First-principles data

At the PBEsol level, Sc3Pd2In4 (P-6) shows a density of states within about 0.4 eV of the Fermi level of 0.433 states/eV per atom.